With PBE, we obtain for a (11-20) slab of Al2GaPAs2 (P3m1) (film thickness 4.0 Å) (remark: doubtful: it includes the strain energy of another functional's geometry) a surface energy σ of 0.56 J/m^2. Calculations on a (11-20) slab of ordered PbTe0.5S0.5 (R-3m) (film thickness 6.5 Å) with PET-MAD-S 1.6 (machine-learned potential) yield a surface energy σ of 0.53 J/m^2.